DFT results

gallium(III) nitride (P63mc), wurtzite, uniaxial tension along [2-1-10], all other stress components relaxed
functional: DFT-r2SCAN
distance between the Ga-N neighbours that the load stretches most (at 26.4% tensile strain): 2.167 Å
distance between the Ga-N neighbours that the load stretches most (at 27.5% tensile strain): 2.175 Å